First-principles data

DFT-PBEsol predicts that Ti<sub>2</sub>CuAl<sub>3</sub> (R-3m, #166) has a net magnetic moment μ of 0.1 μB/atom.
hybrid DFT (HSE06) predicts that Co<sub>2</sub>NiPt<sub>3</sub>Cu<sub>6</sub> (C2/m, #12) has a net magnetic moment μ of 0.4 μB/atom.
r2SCAN+rVV10 predicts that L12 Fe<sub>3</sub>Ga (Pm-3m, #221) has a net magnetic moment μ of 1.8 μB/atom.
DFT-PBEsol predicts that Fe2NiPb (F-43m) has a net magnetic moment μ of 1.3 μB/atom.